Simulation summary

rev-vdW-DF2 gives adsorbed CO on Rh(111) a nearest surface Rh distance from adsorbate C of 2.07 Å and a d(C–O) in the adsorbate of 1.19 Å.